Simulation summary

[r2SCAN meta-GGA] Zn5In2S8 (space group C2, #5): modulus of elasticity in shear = 28 GPa, E-modulus = 72 GPa